First-principles data

With r2SCAN, we obtain for an In atom (bonded to 6 O; 2.57 Å from the defect) at interstitial H (charge +1; as a hydroxyl; nearest metals In at 2.3 Å, In at 2.6 Å, In at 2.7 Å, In at 2.7 Å and Ga at 3.0 Å) in amorphous In-Ga mixed oxide with a molar In-to-Ga ratio of 2:1 (remark: such values missed their lab check, which had only other elements; a learned potential made the glass) a ¹¹⁵In C_Q of 223 MHz and a ηQ of 0.84.

Calculations on an In atom (bonded to 5 O; 3.42 Å from the defect) at interstitial H (charge -1; as H on metal; nearest metals In at 1.9 Å, In at 1.9 Å, In at 2.5 Å, In at 3.1 Å and In at 3.4 Å) in amorphous In-Zn mixed oxide with a molar In-to-Zn ratio of 2:1 with LAK on r2SCAN geometries (remark: such values missed their lab check, which had only other elements; a learned potential made the glass; the structure isn't a minimum in HSE06; usually not the lowest form at this charge; includes a lasting rearrangement of the glass) yield a ¹¹⁵In C_Q of -129 MHz.

Calculations on an In atom (neighbours O at 2.04, 2.12, 2.12, 2.19 and 2.19 Å; nearest metal Ga at 3.17 Å; 1.83 Å from the defect) at an O vacancy (charge +2; the missing O was bonded to 2 In and 2 Zn; nearest metals In at 1.8 Å, Zn at 2.0 Å, Zn at 2.3 Å, In at 3.0 Å and Ga at 3.3 Å) in amorphous oxide with a metal composition of In:Ga:Zn = 2:3:1 with HSE06 on r2SCAN geometries (remark: such values missed their lab check, which had only other elements; a learned potential made the glass) yield a ¹¹⁵In C_Q of 288 MHz and a ηQ of 0.67.

With LAK on r2SCAN geometries, we obtain for an In atom (bonded to 4 O; to 5 O without the defect; 2.75 Å from the defect) at an O vacancy holding one H (charge +1; as H on metal; the missing O was bonded to 4 In; nearest metals In at 2.1 Å, In at 2.2 Å, In at 2.4 Å, In at 2.7 Å and Zn at 3.0 Å) in amorphous In-Ga-Zn oxide (In:Ga:Zn = 2:1:3) (remark: such values missed their lab check, which had only other elements; a learned potential made the glass) a ¹¹⁵In C_Q of -294 MHz.